Calculated properties

Calculations on a neutral cadmium vacancy (V_{Cd}) (site 1 of 5) in trigonal Cd5HgSe5Te (space group P3m1, #156) (36-atom supercell) with PBE yield a calculated gap between the highest occupied and lowest unoccupied levels of 0.000 eV.